DFT results

When the first transition state in the aqueous cleavage of the Si-Si bond of SiH2(SiH3)-SiH3 (a cluster model of silicon) by HF2⁻ (1 further explicit water, etchant at 1 mol/L, associative path; at this point: Si-F forms) is calculated with B3LYP-D4/C-PCM, the r(Si–Si_leaving) is 2.339 angstrom, the imaginary frequency magnitude is 92 cm⁻¹, the interatomic distance r(Si-F) for the developing bond is 2.192 angstrom and the ∠(incoming group···central atom–leaving group) is 86 °.
When loss of one H from BHOC(CF3)(CHC(CF3)(O))* to form BOC(CF3)(CHC(CF3)(O))* and H* on iridium (100) is calculated with optB88-vdW//rev-vdW-DF2 (remark: not checked against measurements), the reaction energy with each species adsorbed separately is -0.65 eV.
When Au on Ga's site in wurtzite GaN (space group P63mc) (charge +1, spin 3/2, about C3v symmetry, nucleus: N with 4 Ga at 1.93 to 1.96 Å, 4.93 Å from the atom with the most spin, mean of 6 alike) is calculated with HSE06, the spin-up minus spin-down p occupation in the atom's PAW sphere is 0.020 electrons.
When the TS for the homogeneous vapor-phase exchange of ligands that converts SiH2I2 and SiCl4 into SiHClI2 and SiHCl3 (via the spin-singlet route) is calculated with ωB97X-D3(BJ), the breaking Si–H bond length is 1.71 angstrom, the Si-H Mayer bond order (breaking bond) is 0.39, the breaking Si–Cl bond length is 2.28 angstrom, the Si-Cl Mayer bond order (breaking bond) is 0.68, the Si···Cl separation in the nascent bond is 2.23 angstrom and the Mayer bond order of the developing silicon–chlorine bond is 0.74.